Computed values

[optB86b-vdW on r2SCAN geometries] hexagonal TaB2 [P6/mmm], nickel-on-tantalum substitution (Ni_Ta) (remark: not checked against measurements): defect formation energy of dissolved Ni, chemical potentials fixed by bulk Ni and bulk Ta = 1.19 eV
[r²SCAN] TaC [Fm-3m], I trapped at a vacancy of Ta, I next to 6 C, including the vacancy's formation, I taken from I2 gas, removed Ta referred to the pure element (remark: not checked against measurements): solution energy without ZPE correction = 10.33 eV, E_sol (with ZPE) = 10.36 eV
[r²SCAN] cubic NiSi2 [Fm-3m], molybdenum-on-silicon substitution (Mo_Si), chemical potentials bounded by the elemental phases or spontaneous vacancy formation, competing compounds not considered (remark: not checked against measurements): Mo impurity formation energy in the Ni-rich limit, referenced to bulk Mo = 0.95 eV, Mo impurity formation energy in the Si-rich limit, referenced to bulk Mo = 1.12 eV
[r2SCAN+rVV10 on r2SCAN geometries] an extra Co atom in densified amorphous SiO2, charge +2, Fermi level at mid-gap, mean over cells' lowest sites (remark: not checked against measurements; the glass is a bond-switching model): heat of solution relative to bulk Co = 3.27 eV, formation energy with μ_Co set to the energy of an isolated Co atom = -1.62 eV
[PBEsol on r2SCAN geometries] cubic ZrC [Fm-3m], silicon-on-carbon substitution (Si_C) (remark: not checked against measurements): Si impurity formation energy, referenced to bulk Si and diamond = 2.37 eV
[optB86b-vdW on r2SCAN geometries] cubic OsAl [Pm-3m], iron-on-aluminum substitution (Fe_Al), chemical potentials bounded by the elemental phases or spontaneous vacancy formation, competing compounds not considered (remark: not checked against measurements): Fe impurity formation energy in the Os-rich limit, referenced to bulk Fe = 0.24 eV, Fe impurity formation energy in the Al-rich limit, referenced to bulk Fe = 0.97 eV
[PBEsol on r2SCAN geometries] cubic RuTi [Pm-3m], chromium-on-titanium substitution (Cr_Ti) (remark: not checked against measurements): defect formation energy of dissolved Cr, chemical potentials fixed by bulk Cr and bulk Ti = 2.14 eV
[optB86b-vdW on r2SCAN geometries] V2N [P-31m], Cr on V's site, rich limits set by the pure elements or spontaneous vacancies, ignoring other compounds (remark: not checked against measurements): Cr impurity formation energy in the V-rich limit, referenced to bulk Cr = 0.91 eV, Cr impurity formation energy in the N-rich limit, referenced to bulk Cr = -0.73 eV
[PBEsol on r2SCAN geometries] cubic AuAl2 [Fm-3m], hafnium-on-gold substitution (Hf_Au) (remark: not checked against measurements): defect formation energy of dissolved Hf, chemical potentials fixed by bulk Hf and bulk Au = 3.81 eV
[PBEsol on r2SCAN geometries] cubic PtAl2 [Fm-3m], palladium-on-platinum substitution (Pd_Pt), chemical potentials bounded by the elemental phases or spontaneous vacancy formation, competing compounds not considered (remark: not checked against measurements): Pd impurity formation energy in the Pt-rich limit, referenced to bulk Pd = 0.77 eV, Pd impurity formation energy in the Al-rich limit, referenced to bulk Pd = -1.83 eV
[RPBE on r2SCAN geometries] cubic RhAl [Pm-3m], molybdenum-on-aluminum substitution (Mo_Al) (remark: not checked against measurements): defect formation energy of dissolved Mo, chemical potentials fixed by bulk Mo and bulk Al = 3.43 eV
[optB86b-vdW on r2SCAN geometries] hexagonal VN [P-6m2], titanium-on-vanadium substitution (Ti_V) (remark: not checked against measurements): defect formation energy of dissolved Ti, chemical potentials fixed by bulk Ti and bulk V = -0.27 eV
[RPBE on r2SCAN geometries] cubic Al3Sc [Pm-3m], yttrium-on-aluminum substitution (Y_Al) (remark: not checked against measurements): defect formation energy of dissolved Y, chemical potentials fixed by bulk Y and bulk Al = 1.65 eV
[PBEsol on r2SCAN geometries] hexagonal V2AlC [P63/mmc], tin-on-carbon substitution (Sn_C) (remark: not checked against measurements): Sn impurity formation energy, referenced to bulk Sn and diamond = 8.75 eV
[r²SCAN] tetragonal Ta4N5 [I4/m], antimony-on-nitrogen substitution (Sb_N), energetically preferred site among the inequivalent ones (remark: not checked against measurements): solution energy of Sb relative to bulk Sb and N2 = 8.07 eV
[PBEsol on r2SCAN geometries] TaSi2 [P6222], Pd on Ta's site (remark: not checked against measurements): defect formation energy of dissolved Pd, chemical potentials fixed by bulk Pd and bulk Ta = 1.81 eV
[DD-PBE0 on r2SCAN geometries] one Cd interstitial in porous carbon-doped oxide (SiCOH) with a methyl-to-Si ratio of 2/3, +1 charge state, Fermi level at the middle of the gap, averaged over supercells using the most stable site in each (remark: not checked against measurements; the glass is a bond-switching model): formation energy with μ_Cd set to the energy of an isolated Cd atom = 0.36 eV
[optB86b-vdW on r2SCAN geometries] hexagonal Ti3SiC2 [P63/mmc], zinc-on-silicon substitution (Zn_Si) (remark: not checked against measurements): defect formation energy of dissolved Zn, chemical potentials fixed by bulk Zn and bulk Si = 0.75 eV
[r²SCAN] Co atom dissolved interstitially in amorphous Zn2SiO4, +1 charge state, Fermi level at the middle of the gap, averaged over supercells using the most stable site in each (remark: not checked against measurements; a learned potential made the glass; charge or spin leaves the guest in some cells): heat of solution relative to bulk Co = 0.36 eV, formation energy with μ_Co set to the energy of an isolated Co atom = -4.27 eV
[optB86b-vdW on r2SCAN geometries] cubic Ni3Si [Pm-3m], germanium interstitial (Ge_i) (remark: not checked against measurements; it pushes an atom of Si off its site): dissolution energy of Ge, referenced to bulk Ge = 3.44 eV
[PBEsol on r2SCAN geometries] orthorhombic ZrSi2 [Cmcm], sodium-on-zirconium substitution (Na_Zr), chemical potentials bounded by the elemental phases or spontaneous vacancy formation, competing compounds not considered (remark: not checked against measurements): Na impurity formation energy in the Zr-rich limit, referenced to bulk Na = 3.54 eV, Na impurity formation energy in the Si-rich limit, referenced to bulk Na = 1.26 eV
[r²SCAN] extra Pt atom in OSG (SiCOH) in which one quarter of the bridges are CH2, -1 charge state, Fermi level at the middle of the gap, averaged over supercells using the most stable site in each (remark: not checked against measurements; the glass is a bond-switching model): heat of solution relative to bulk Pt = 4.01 eV, formation energy with μ_Pt set to the energy of an isolated Pt atom = -1.66 eV
[PBEsol on r2SCAN geometries] tetragonal Ru2Al3 [I4/mmm], iron-on-ruthenium substitution (Fe_Ru) (remark: not checked against measurements): defect formation energy of dissolved Fe, chemical potentials fixed by bulk Fe and bulk Ru = 1.20 eV
[r2SCAN+rVV10] a-LaAlO3, one H2 molecule, most stable site in a single supercell, center 2.4 Å from the nearest unperturbed host atom, shortest guest–host distance d(H–O) = 2.29 Å (remark: not checked against measurements; a learned potential made the glass): E_sol (vs. free gas, < 0 if bound) = 0.08 eV, zero-point energy (ZPE) contribution to the energy of solution = 0.16 eV
[DD-PBE0 on r2SCAN geometries] single Ag interstitial in H-free a-SiOC containing 9% C, q = 0, average of the lowest-energy sites of the cells (remark: not checked against measurements; the glass is a bond-switching model; this method may prefer other sites): formation energy with μ_Ag set to the energy of an isolated Ag atom = 0.19 eV
[RPBE on r2SCAN geometries] tetragonal Ti2N [P42/mnm], niobium interstitial (Nb_i) (remark: not checked against measurements; it pushes an atom of Ti off its site): dissolution energy of Nb, referenced to bulk Nb = 5.56 eV
[r2SCAN+rVV10] B-doped silica glass with B/Si = 4/15 (simulated as Si30B8O72), one He atom, most stable site in a single supercell, center 3.09 Å from the nearest unperturbed host atom, shortest guest–host distance d(He–O) = 3.10 Å (remark: not checked against measurements; the glass is a bond-switching model): E_sol (vs. free gas, < 0 if bound) = -0.04 eV, zero-point energy (ZPE) contribution to the energy of solution = 0.01 eV
[r2SCAN+rVV10] amorphous As2Se3, one He atom, at one cell's lowest site, centred 2.81 Å from the nearest atom of the undisturbed glass, closest contact He to Se 3.12 Å (remark: not checked against measurements; a learned potential made the glass): E_sol (vs. free gas, < 0 if bound) = 0.04 eV, zero-point energy (ZPE) contribution to the energy of solution = 0.03 eV
[HSE06 on r2SCAN geometries] Rh atom dissolved interstitially in amorphous LaAlO3, +2 charge state, Fermi level at the middle of the gap, averaged over supercells using the most stable site in each (remark: not checked against measurements; a learned potential made the glass): formation energy with μ_Rh set to the energy of an isolated Rh atom = -2.66 eV
[optB86b-vdW on r2SCAN geometries] hexagonal NbN [P-6m2], tin-on-nitrogen substitution (Sn_N) (remark: not checked against measurements): solution energy of Sn relative to bulk Sn and N2 = 11.12 eV
[rev-vdW-DF2 on r2SCAN+rVV10 geometries] amorphous Ta2O5, one triplet O2 molecule, at one cell's lowest site, centred 2.25 Å from the nearest atom of the undisturbed glass, closest contact O to O 2.41 Å (remark: not checked against measurements; a learned potential made the glass; the search can miss sites where the gas takes an electron or reacts): E_sol (vs. free gas, < 0 if bound) = 0.58 eV
[r²SCAN] orthorhombic TiSi2 [Fddd], iodine interstitial (I_i), minimum-energy configuration, I_Si plus kicked-out Si, I coordination 5 Ti + 10 Si, off-lattice host Si, I2(g) as the I reservoir (remark: not checked against measurements; the small cell strains the interstitial, raising its energy): solution energy without ZPE correction = 4.83 eV, E_sol (with ZPE) = 4.85 eV